## bcc Mo(110) / bcc W(110) junction, the lowest in energy of 3 small samples, listed from the bottom up, strained by up to 0.3%, close-packed rows parallel, with about 50% of the atoms exchanged at random between the two interfacial planes
PBEsol + Landauer transport results
remark: the same calculation in r2SCAN missed its lab check on sharp joins of pure metals; the mixing is imposed, and needn't be stable
AR: 0.247 fΩ m²
mean electron reflection probability for incidence from the lower Mo: 31.6 %
mean reflection coefficient for electrons arriving from the top W layer: 8.37 %
Landauer conductance per unit area: 0.8094 ×10¹⁵ S/m²

## Mo(110), with half a layer of O in threefold hollows (2×1), recoil ejection of Mo from the surface, kick along the outward normal to the Mo atom, which has 10 Mo-Mo and 1 Mo-O bonds to the surface and lies 1.20 Å below the highest atom, 1.12 nm² cell at 0 K
PBEsol on r²SCAN geometries results
remark: the same calculation in r2SCAN missed its lab check on differences between elements' cohesive energies
energy to remove a neutral Mo atom to infinity without relaxation: 9.35 eV

## electron-impact ion-pair formation from gas-phase LaCl$_{2}$(NCO) giving LaCl(NCO)⁺ and Cl⁻
CCSD(T)//ωB97X-D3(BJ) results
remark: not checked against measurements
thermodynamic energy threshold E$_{thr}$ at 0 K: 7.58 eV

## CH$_{2}$C(C)CCHCHC(C)CCHO(a) → CCHCHC(C)CCHO(a) + CH$_{2}$CC(a) on the ruthenium (0001) surface
harmonic transition-state theory on r²SCAN+rVV10//rev-vdW-DF2 results
remark: the same calculation in rev-vdW-DF2 missed its lab check on barriers
log10 k$_{fwd}$ (s⁻¹) at 200 °C: 4.9
log10 k$_{fwd}$ (s⁻¹) at 300 °C: 6.4
log10 k$_{fwd}$ (s⁻¹) at 400 °C: 7.5
common logarithm of the rate constant of the back reaction in s⁻¹ per site, at 300 °C and unit coverages: 2.3